{"formula": "Tl-doped 4H-SiC (P6₃mc, 1.56% of C sites substituted, 7.6×10²⁰ cm⁻³)", "case": "periodic array of neutral dopants, site beside 4 Si (hexagonal), at the undoped r2SCAN lattice, site symmetry 3m", "xc": "DFT (r2SCAN)", "remark": "not checked against measurements; another form is close in energy, and other methods may prefer it", "mean Δa/a_0 (free cell) [%]": 0.591, "relative c-axis expansion expected on cell optimization [%]": 0.701, "lattice strain perpendicular to the c axis upon cell relaxation [%]": 0.536, "linear lattice strain per unit dopant concentration [Å3]": 7.82, "computed E_g(strained) − E_g(unstrained) for the dopant-induced lattice strain alone [eV]": -0.007}